Computed values

| compound | symmetry | functional | mean Ti Bader volume [Å3] | mean V Bader volume [Å3] | mean C Bader volume [Å3] |
|---|---|---|---|---|---|
| Ti₅VC₅ | C2/m | r²SCAN | 9.6 | 7.9 | 12.5 |